Calculated properties

With PBE, we obtain for SnSi5Ge6 in Cm (-2.4% uniaxial strain along [100]) an a-axis lattice constant of 13.05 Å, a lattice parameter b of 4.044 Å, a lattice parameter c of 11.44 Å, a density of 4.207 g/cm³, an average nearest-neighbor distance of 2.419 Å and a shortest Sn–neighbor distance in the first coordination shell of 2.591 Å.